First-principles data

* amorphous InGaZnO4 of low density (4.75 g/cm³), O atom (bonded to 3 In at 2.07 to 2.14 Å), defect-free, quenched sample 2: HSE06 on r²SCAN geometries (remark: such values missed their lab check; a learned potential made the glass; the sign means little, as η is near 1) ¹⁷O quadrupole coupling constant (C_Q) 4.01 MHz